{"formula": "rutile TiO2", "sg": "P42/mnm", "case": "Os on Ti's site, charge -1, spin 1/2, about C2h symmetry, nucleus: Os with 6 O at 2.00 to 2.06 Å, part of the defect and with the most spin", "xc": "hybrid DFT (HSE06)", "remark": "transition-metal guests' couplings missed their lab check; the orbital term is left out, and may be large; the isotropic part lacks core polarization; in a test radical the isotropic part was over 25% off the all-electron value", "Os-189 anisotropic HFCC b (A∥ = a + 2b) [MHz]": -77.7}
{"formula": "zinc monoxide", "case": "Os-on-Zn substitution (Os_Zn), charge +1, spin 3/2, about Cs symmetry, nucleus: Os with 5 O at 1.96 to 2.25 Å, part of the defect and with the most spin", "xc": "hybrid DFT (HSE06)", "remark": "transition-metal guests' couplings missed their lab check; the ground state is unsure; the orbital term is left out, and may be large; the isotropic part lacks core polarization; in a test radical the isotropic part was over 25% off the all-electron value", "Os-189 anisotropic HFCC b (A∥ = a + 2b) [MHz]": 32.1}